Simulation summary

1. TiWB (Cmcm), (010) surface: PET-MAD, on structures that it relaxed and DFT didn't (remark: on the Ti side of (010), C next to B and Ti, O to Ti) MLIP activation barrier Ea for dissociation of adsorbed CO at MLIP-optimized geometries 0.49 eV, transition-state energy ETS for dissociative adsorption of CO (ML force field for both relaxation and energies) -3.45 eV
2. IrAl3 (P63/mmc), (11-20) surface: PET-MAD, on structures that it relaxed and DFT didn't (remark: on (11−20), nearest to Al) MLIP activation barrier Ea for dissociation of adsorbed CO at MLIP-optimized geometries 1.02 eV, transition-state energy ETS for dissociative adsorption of CO (ML force field for both relaxation and energies) -0.33 eV, E_ads(dissociated CO, adjacent fragments, MLIP//MLIP) -2.97 eV